First-principles data

[r2SCAN+rVV10 + harmonic transition-state theory on rescaled rev-vdW-DF2 geometries and vibrations] O diffusion toward the bulk at the Si/Ti-terminated (131) face of TiSi2 in the C54 phase, axes a < b < c, the most weakly bound atom of an adsorbed layer of 9.5 O atoms/nm² (7 per cell), with the others left on the surface, from its most stable site on the surface to that up to 2.15 Å deep (remark: not checked against measurements): log10 k (k in s⁻¹) at 200 °C = 2.3, log10 k (k in s⁻¹) at 300 °C = 4.2, log10 k (k in s⁻¹) at 400 °C = 5.5
[BEEF-vdW + harmonic transition-state theory on rescaled rev-vdW-DF2 geometries and vibrations] inward diffusive transport of H at the mixed Ni–Si termination of NiSi(010), axes b < a < c, the most weakly bound atom of an adsorbed layer of 10.4 H atoms/nm² (6 per cell), with the others left on the surface, from its most stable site on the surface to that up to 2.15 Å deep, no tunneling (remark: not checked against measurements): log10 k (k in s⁻¹) at 200 °C = 1.1, log10 k (k in s⁻¹) at 300 °C = 3.1, log10 k (k in s⁻¹) at 400 °C = 4.6
[r2SCAN+rVV10 + harmonic transition-state theory on rescaled rev-vdW-DF2 geometries and vibrations] diffusion of subsurface S toward the Si/Ti-terminated Ti5Si3(0001) surface, S coverage 2.1 nm⁻², lowest-energy subsurface site (depth ≤ 2.15 Å) → lowest-energy adsorption site (remark: not checked against measurements; the slab may have a lower magnetic state): log10 k (k in s⁻¹) at 200 °C = -17.9, log10 k (k in s⁻¹) at 300 °C = -12.5, log10 k (k in s⁻¹) at 400 °C = -8.7
[r2SCAN+rVV10 + harmonic transition-state theory on rescaled rev-vdW-DF2 geometries and vibrations] inward migration of Cl at the Si-terminated h-MoSi2(10-11) surface, Cl areal density 1.4 nm⁻², initial state: most stable surface site, final state: most stable subsurface site no deeper than 2.15 Å (remark: not checked against measurements; a lower route may have been missed; the saddle leads to a state with a displaced host atom): log10 k (k in s⁻¹) at 200 °C = -76.2, log10 k (k in s⁻¹) at 300 °C = -60.8, log10 k (k in s⁻¹) at 400 °C = -50.0
[r2SCAN+rVV10 + harmonic transition-state theory on rescaled rev-vdW-DF2 geometries and vibrations] migration of the Si atom deeper into Rh at its (111) surface, 1.8 Si atoms/nm², from the most stable surface site to the most stable site 2.15–4.3 Å below the surface (remark: not checked against measurements; the slab may have a lower magnetic state; the saddle leads to a state with a displaced host atom): log10 k (k in s⁻¹) at 200 °C = -21.6, log10 k (k in s⁻¹) at 300 °C = -15.6, log10 k (k in s⁻¹) at 400 °C = -11.4
[transition-state theory on r2SCAN+rVV10] amorphous Na2Si2O5 network, reaction Na-O + NH3 → Na-NH2 + H-O of one molecule with one Na-O bond, at one typical 2.28 Å bond of the attacked NaO5 unit, leaving-group O attached to 1 Si and 3 Na, its other bonds at 86°, 99° and 134° to this one (remark: not checked against measurements; a learned potential made the glass; other bonds change too; may be several orders of magnitude too high; the search is unsure in glasses with a metal; includes the molecule's move from another atom, where it may react more easily; no tunnelling or back reaction): intrinsic rate constant at 25 °C with the molecule in place at the bond (log10 of the value in s⁻¹) = -12.6
[r2SCAN+rVV10 + harmonic transition-state theory on rescaled rev-vdW-DF2 geometries and vibrations] outward diffusion of H at the TiN(100) surface, 1.4 hydrogen atoms nm⁻², deeper (2.15–4.3 Å) to shallow (≤ 2.15 Å) subsurface site, each the most stable in its range, no quantum tunneling (remark: not checked against measurements): log10 k (k in s⁻¹) at 200 °C = 4.3, log10 k (k in s⁻¹) at 300 °C = 5.8, log10 k (k in s⁻¹) at 400 °C = 7.0
[transition-state theory on r2SCAN+rVV10] organosilicate glass (SiCOH) in porous form (methyl:Si = 2:3, cell formula Si27C18O45H54), reaction Si-O + H2S → Si-SH + H-O of one molecule with one Si-O bond, site selected as typical, Si–O distance 1.61 Å, first shell of 4 O for the attacked Si and 2 Si for the leaving O, Si–O–Si = 149° (remark: not checked against measurements; the glass is a bond-switching model; may be several orders of magnitude too high; rough, as the saddle's unstable mode wasn't resolved; no tunnelling or back reaction): intrinsic rate constant at 25 °C with the molecule in place at the bond (log10 of the value in s⁻¹) = -26.9, log10 of the number of reactions per bond per second at 25 °C when equilibrated with the gas at 1 bar = -27.4
[r2SCAN+rVV10 + harmonic transition-state theory on rescaled rev-vdW-DF2 geometries and vibrations] migration of the N atom deeper into Mo at its (100) surface, most weakly bound atom of a 5.0 atoms/nm² N adlayer (4 per cell), the rest remaining adsorbed, from its most stable subsurface site within 2.15 Å of the surface to its most stable site at a depth of 2.15–4.3 Å (remark: not checked against measurements): log10 k (k in s⁻¹) at 200 °C = -7.1, log10 k (k in s⁻¹) at 300 °C = -3.6, log10 k (k in s⁻¹) at 400 °C = -1.1
[rev-vdW-DF2 + harmonic transition-state theory] diffusion of subsurface N toward the Si/Ti-terminated TiSi(210) surface, axes b < c < a, the most weakly bound atom of an adsorbed layer of 10.3 N atoms/nm² (10 per cell), with the others left on the surface, from its most stable site up to 2.15 Å deep to that on the surface (remark: not checked against measurements; the layer reconstructs the surface, and other reconstructions may be lower): log10 k (k in s⁻¹) at 200 °C = -5.4, log10 k (k in s⁻¹) at 300 °C = -2.2, log10 k (k in s⁻¹) at 400 °C = 0.0
[rev-vdW-DF2 + harmonic transition-state theory] penetration of atomic nitrogen into the aluminum-terminated (110) surface of Al3Ta, most weakly bound atom of a 4.3 atoms/nm² N adlayer (3 per cell), the rest remaining adsorbed, from its most stable subsurface site within 2.15 Å of the surface to its most stable site at a depth of 2.15–5 Å (remark: not checked against measurements): log10 k (k in s⁻¹) at 200 °C = -3.7, log10 k (k in s⁻¹) at 300 °C = -0.7, log10 k (k in s⁻¹) at 400 °C = 1.3
[r2SCAN+rVV10 + harmonic transition-state theory on rescaled rev-vdW-DF2 geometries and vibrations] penetration of atomic hydrogen into the silicon-terminated (021) surface of ZrSi2, axes c < a < b, the most weakly bound atom of an adsorbed layer of 9.8 H atoms/nm² (6 per cell), with the others left on the surface, from its most stable site on the surface to that up to 2.58 Å deep, no tunneling (remark: not checked against measurements): log10 k (k in s⁻¹) at 200 °C = 0.5, log10 k (k in s⁻¹) at 300 °C = 2.7, log10 k (k in s⁻¹) at 400 °C = 4.2
[transition-state theory on r2SCAN+rVV10] amorphous SiO2 containing one OH for every six silicon atoms (simulated as Si36O75H6), reaction Si-O + HBr → Si-Br + H-O of one molecule with one Si-O bond, for cleavage of one 1.63 Å bond selected for a low transition-state energy, where the attacked Si has 4 O neighbors and the departing O has 2 Si neighbors, with an Si–O–Si angle of 136° (remark: not checked against measurements; the glass is a bond-switching model; may be several orders of magnitude too high; rough, as the saddle's unstable mode wasn't resolved; no tunnelling or back reaction): intrinsic rate constant at 25 °C with the molecule in place at the bond (log10 of the value in s⁻¹) = -3.7, log10 of the number of reactions per bond per second at 25 °C when equilibrated with the gas at 1 bar = -7.4
[BEEF-vdW + harmonic transition-state theory on rescaled rev-vdW-DF2 geometries and vibrations] outward diffusion of O at the Cu(111) surface, the most weakly bound atom of an adsorbed layer of 5.9 O atoms/nm² (3 per cell), with the others left on the surface, from its most stable site up to 2.15 Å deep to that on the surface (remark: not checked against measurements; a host atom moved far off its site; rough, as the saddle is mainly a motion of other atoms; the saddle leads to a state with another adatom moved): log10 k (k in s⁻¹) at 200 °C = 9.7, log10 k (k in s⁻¹) at 300 °C = 10.3, log10 k (k in s⁻¹) at 400 °C = 10.7
[transition-state theory on r2SCAN+rVV10] fluorinated silica glass (SiOF) at 7 at.% F (simulated as Si36F8O68), reaction Si-O + H2S → Si-SH + H-O of one molecule with one Si-O bond, for one 1.63 Å Si–O bond selected for low product energy, attacked Si coordinated by 4 O, leaving O by 2 Si, Si–O–Si angle 128° (remark: not checked against measurements; the glass is a bond-switching model; may be several orders of magnitude too high; rough, as the saddle's unstable mode wasn't resolved; no tunnelling or back reaction): intrinsic rate constant at 25 °C with the molecule in place at the bond (log10 of the value in s⁻¹) = -36.0, log10 of the number of reactions per bond per second at 25 °C when equilibrated with the gas at 1 bar = -45.3
[RPBE + harmonic transition-state theory on rescaled rev-vdW-DF2 geometries and vibrations] penetration of atomic boron into the aluminum-terminated (110) surface of Al3Ti, 1.4 B/nm², most stable site at depth ≤ 2.15 Å → most stable site at 2.15–5 Å depth (remark: not checked against measurements): log10 k (k in s⁻¹) at 200 °C = -1.8, log10 k (k in s⁻¹) at 300 °C = 0.8, log10 k (k in s⁻¹) at 400 °C = 2.7
[rev-vdW-DF2 + harmonic transition-state theory] inward diffusion of S at the Ru(10-10) surface, 1.4 S atoms/nm², from its most stable site on the surface to that 2.15 to 4.3 Å deep (remark: not checked against measurements; rough, as the saddle is mainly a motion of other atoms; the saddle leads to a state with a displaced host atom): log10 k (k in s⁻¹) at 200 °C = -58.2, log10 k (k in s⁻¹) at 300 °C = -45.9, log10 k (k in s⁻¹) at 400 °C = -37.3
[transition-state theory on r2SCAN+rVV10] amorphous Ta2O5, reaction Ta-O + HCl → Ta-Cl + H-O of one molecule with one Ta-O bond, at one 1.89 Å bond picked for a low transition state, with the attacked Ta bonded to 5 O, and the leaving O to 2 Ta at an angle of 160° to the bond (remark: not checked against measurements; a learned potential made the glass; the search is unsure in glasses with a metal; rough, as the saddle's unstable mode wasn't resolved; the attacked bond doesn't fully break; a higher saddle may lie on the way; no tunnelling or back reaction): intrinsic rate constant at 400 °C with the molecule in place at the bond (log10 of the value in s⁻¹) = 11.1, log10 of the number of reactions per bond per second at 400 °C when equilibrated with the gas at 1 bar = 2.8, intrinsic rate constant at 900 °C with the molecule in place at the bond (log10 of the value in s⁻¹) = 11.7, log10 of the number of reactions per bond per second at 900 °C when equilibrated with the gas at 1 bar = 3.8